ordered Mg0.5Cd0.5Te [C2/m, monoclinic], neutral Cd(Te) (next to 4 Cd and 2 Mg), 48-atom supercell, elemental reference states; HSE06 hybrid DFT (remark: doubtful: it includes the strain energy of another functional's geometry); E_form: 1.38 eV
Rb2MgHF3 [Immm, orthorhombic], (100)-oriented surface, d_slab = 8.1 Å; HISS+SOC; calculated direct gap Eg,dir: 5.043 eV
Rb3CrH6 [Fm-3m, cubic], (110)-oriented surface, d_slab = 12.3 Å; HSE06 hybrid DFT; z_max − z_min of the slab's atomic positions: 11.38 Å; shortest nearest-neighbor distance: 1.725 Å
Cs2KRbIn4O4 [P1]; HSE06 hybrid DFT; E_form: -1.07 eV atom⁻¹